DFT results

C10H8AgClN2 (C2/c) | r2SCAN+rVV10 | 4d orbital population per Ag atom (occupied states) 9.9 | occupied Ag 4d band centre relative to the VBM -2.07 eV | 2p orbital population per C atom (occupied states) 2.6 | occupied C 2p band centre relative to the VBM -5.95 eV | 2p orbital population per N atom (occupied states) 3.3 | occupied N 2p band centre relative to the VBM -5.15 eV
Sc2W4Zn3C3 (C2/c) | DFT (r2SCAN) | 3d orbital population per Sc atom (occupied states) 2.0 | band center ε_3d − EF of occupied Sc states -2.64 eV | 5d orbital population per W atom (occupied states) 5.0 | band center ε_5d − EF of occupied W states -3.63 eV | 3d orbital population per Zn atom (occupied states) 9.9 | band center ε_3d − EF of occupied Zn states -7.44 eV
KBaLaF6 (P-6) | DFT (r2SCAN) | 4f orbital population per La atom (occupied states) 0.2 | occupied La 4f band centre relative to the VBM -0.99 eV | 2p orbital population per F atom (occupied states) 5.7 | occupied F 2p band centre relative to the VBM -0.86 eV
SrB4O6F2 (P-1) | DFT (r2SCAN) | 2p orbital population per B atom (occupied states) 1.0 | occupied B 2p band centre relative to the VBM -4.96 eV | 2p orbital population per O atom (occupied states) 4.9 | occupied O 2p band centre relative to the VBM -2.81 eV | 2p orbital population per F atom (occupied states) 5.6 | occupied F 2p band centre relative to the VBM -3.39 eV
Sc3Rh3Ge2As (P-62m) | DFT (r2SCAN) | 4p orbital population per Ge atom (occupied states) 3.2 | band center ε_4p − EF of occupied Ge states -3.04 eV | 4s orbital population per As atom (occupied states) 1.5 | band center ε_4s − EF of occupied As states -12.54 eV | 4p orbital population per As atom (occupied states) 3.6 | band center ε_4p − EF of occupied As states -4.81 eV
Mn6Co5Pt (Immm) | DFT (r2SCAN) | 3d orbital population per Mn atom (occupied states) 5.7 | band center ε_3d − EF of occupied Mn states -2.12 eV | 3d orbital population per Co atom (occupied states) 7.9 | band center ε_3d − EF of occupied Co states -1.72 eV | 5d orbital population per Pt atom (occupied states) 9.0 | band center ε_5d − EF of occupied Pt states -4.08 eV
Ni2TiIn (Fm-3m) | DFT (r2SCAN) | 5p orbital population per In atom (occupied states) 2.8 | band center ε_5p − EF of occupied In states -3.46 eV
Y2InSbO7 (Imma) | DFT (r2SCAN) | 5s orbital population per Sb atom (occupied states) 0.7 | occupied Sb 5s band centre relative to the VBM -8.20 eV | 5p orbital population per Sb atom (occupied states) 1.1 | occupied Sb 5p band centre relative to the VBM -4.94 eV | 2p orbital population per O atom (occupied states) 5.0 | occupied O 2p band centre relative to the VBM -2.51 eV
In2Ga2Sn (C2/m) | DFT (r2SCAN) | 5s orbital population per In atom (occupied states) 1.3 | band center ε_5s − EF of occupied In states -4.49 eV | 5p orbital population per In atom (occupied states) 1.5 | band center ε_5p − EF of occupied In states -3.94 eV | 4s orbital population per Ga atom (occupied states) 1.2 | band center ε_4s − EF of occupied Ga states -5.95 eV
Li7N2H (R-3m) | DFT (r2SCAN) | 2p orbital population per N atom (occupied states) 5.0 | occupied N 2p band centre relative to the VBM -1.16 eV | 1s orbital population per H atom (occupied states) 1.5 | occupied H 1s band centre relative to the VBM -4.00 eV
NaBaP3O9·3H2O (P-1) | DFT (r2SCAN) | 5p orbital population per Ba atom (occupied states) 6.0 | occupied Ba 5p band centre relative to the VBM -9.20 eV | 1s orbital population per H atom (occupied states) 0.4 | occupied H 1s band centre relative to the VBM -6.10 eV | 3p orbital population per P atom (occupied states) 1.2 | occupied P 3p band centre relative to the VBM -5.09 eV
K7PbBi2B15O30 (R32) | DFT (r2SCAN) | 2p orbital population per O atom (occupied states) 4.9 | occupied O 2p band centre relative to the VBM -3.96 eV
Y2Ni3ZnSi4 (P-4m2) | DFT (r2SCAN) | 4d orbital population per Y atom (occupied states) 2.3 | band center ε_4d − EF of occupied Y states -2.95 eV | 3d orbital population per Ni atom (occupied states) 8.9 | band center ε_3d − EF of occupied Ni states -2.45 eV | 3d orbital population per Zn atom (occupied states) 9.9 | band center ε_3d − EF of occupied Zn states -7.84 eV
Ti12PtIn3 (P4/mmm) | DFT (r2SCAN) | 5p orbital population per In atom (occupied states) 2.9 | band center ε_5p − EF of occupied In states -2.43 eV
SrCu2F8 (C2/m) | r2SCAN+rVV10 | 3d orbital population per Cu atom (occupied states) 8.8 | occupied Cu 3d band centre relative to the VBM -2.57 eV | 2p orbital population per F atom (occupied states) 5.6 | occupied F 2p band centre relative to the VBM -2.59 eV
ZrIr (P21/m) | DFT (r2SCAN) | 4d orbital population per Zr atom (occupied states) 3.0 | band center ε_4d − EF of occupied Zr states -2.80 eV | 5d orbital population per Ir atom (occupied states) 8.0 | band center ε_5d − EF of occupied Ir states -3.01 eV